Computed values

Calculations on RuGeSi (space group P6̄2m, #189) with r2SCAN yield a formation energy of 0.11 eV/atom. With TPSS, we obtain for ZrMo₂CN₂ (space group P3m1, #156) (remark: doubtful: it includes the strain energy of another functional's geometry) a formation energy of -0.56 eV/atom. Calculations on AlRhF6 (space group R-3) with LDA yield a formation energy of -2.69 eV/atom. With BEEF-vdW, we obtain for AgEuSF (space group P4/nmm, #129) a formation energy of -2.08 eV/atom. With HSE06, we obtain for Hg₃SbI₃ (space group Pm, #6) a formation energy of -0.37 eV/atom. With HSE06, we obtain for AlNaCs₂H₆ (space group Fm3̄m, #225) (remark: doubtful: it includes the strain energy of another functional's geometry) a formation energy of -0.26 eV/atom. Calculations on ZnAlPS (space group R3m) with PET-MAD-S 1.6 (machine-learned potential) yield a formation energy of -0.89 eV/atom. Calculations on Pd₂SrP₂ (space group I4/mmm, #139) with LDA yield a formation energy of -0.93 eV/atom. With PET-MAD-S 1.6 (machine-learned potential), we obtain for AuPd3 (space group Pmm2) a formation energy of 0.01 eV/atom. With LDA, we obtain for CuNa₄KO₂Se (space group P4/mmm, #123) a formation energy of -1.20 eV/atom. Calculations on ordered TaSb₀.₂₅As₁.₇₅ (space group P1, #1) with SOGGA (remark: doubtful: it includes the strain energy of another functional's geometry) yield a formation energy of -0.48 eV/atom. With optB88-vdW, we obtain for ordered In₀.₇₅Ga₀.₂₅ (space group I4/mmm, #139) a formation energy of 0.03 eV/atom. With SevenNet-l3i5 (machine-learned potential), we obtain for Ag₃PSe₄ (space group P4̄3m, #215) a formation energy of -0.09 eV/atom. Calculations on PdRhV₆ (space group Pm3̄, #200) with HSE06 yield a formation energy of -0.30 eV/atom. Calculations on Nb₂HfS₆ (space group P3̄1m, #162) with r2SCAN (remark: doubtful: it includes the strain energy of another functional's geometry) yield a formation energy of -1.32 eV/atom. With PBEsol+D3(BJ)-ATM, we obtain for Al3B2As4Sb (space group R3m) a formation energy of 0.10 eV/atom. Calculations on AlInSrGe₂ (space group P3m1, #156) with PET-OMAD-S (machine-learned potential) yield a formation energy of -0.34 eV/atom. Calculations on BiSb₃Nb₄O₁₆ (space group P1, #1) with r2SCAN+D3(BJ) (remark: doubtful: it includes the strain energy of another functional's geometry) yield a formation energy of -2.28 eV/atom. With MS2, we obtain for GaAl₅ (space group Cmmm, #65) (remark: doubtful: it includes the strain energy of another functional's geometry) a formation energy of 0.00 eV/atom. With r2SCAN, we obtain for Li2CaSi (space group F-43m) a formation energy of -0.30 eV/atom. Calculations on AlCu₄Sc (space group F4̄3m, #216) with PET-OMat-S (machine-learned potential) yield a formation energy of -0.28 eV/atom. With SevenNet-0 (machine-learned potential), we obtain for Cu₂YLa (space group Amm2, #38) a formation energy of -0.22 eV/atom. With optB88-vdW, we obtain for Pt₂ZrS₂Se₄ (space group Cm, #8) a formation energy of -0.79 eV/atom. Calculations on MgPbF6 (space group Fm-3m) with r2SCAN yield a formation energy of -2.74 eV/atom.